DFT results

layer of atomic N on the Al-terminated θ-CuAl2(001) surface, 9.6 nitrogen atoms per square nanometer
functional: rev-vdW-DF2
remark: this method missed its lab check on pure metals; the layer reconstructs the surface, and other reconstructions may be lower; metastable, as a structure with another adatom moved lies lower
mean adsorption energy per N atom (N taken from gaseous NH3 minus 3/2 H2, negative if exothermic): -0.66 eV